{"compound": "GaAlIn₃P₅", "space_group": "Cm", "method": "r²SCAN", "remark": "doubtful: it includes the strain energy of another functional's geometry", "alloy formation enthalpy from the Imm2 parent compounds In₃Al₂P₅ and In₃Ga₂P₅ [meV atom⁻¹]": 0.531}